| Formula | Symmetry | Method | Remark | Result |
|---|---|---|---|---|
| tetragonal NaHgSbSe₄ | I4̄, #82 | PBEsol | - | reciprocal of the direction-averaged inverse hole effective mass 1.277 m₀; elastic stiffness coefficient c11 17.04 GPa; elastic stiffness coefficient c12 9.12 GPa; elastic stiffness coefficient c13 11.03 GPa; elastic stiffness coefficient c33 15.01 GPa |
| trigonal ordered Hg₀.₁₂₅Zn₀.₈₇₅S₀.₈₇₅Se₀.₁₂₅ | P3m1, #156 | PBEsol | - | K0 73 GPa |
| tetragonal AgHg₂AlTe₄ | I4̄2m, #121 | LDA | doubtful: the gap is so narrow that the bands may be crossed or inverted | calculated band gap 0.10 eV |
| monoclinic CsKLi₂ZrTe₄ | P2, #3 | r2SCAN+SOC | - | calculated direct band gap 1.993 eV |